Calculated properties

GGA-PBEsol run on gallium antimonide-I, hydrogen in an interstitial position, charge -1 (remark: from a small supercell, whose images affect the defect strongly; the host's gap nearly or wholly closes in this functional) finished: stretching force constant between H and Ga (the nearest Ga) = 7.3 eV/Å², stretching force constant between H and Ga (the 2nd to 4th nearest Ga) = -0.3 eV/Å², stretching force constant between H and Sb (the 3 nearest Sb) = 0.2 eV/Å², stretching force constant between H and Sb (the 4th to 6th nearest Sb) = 0.7 eV/Å²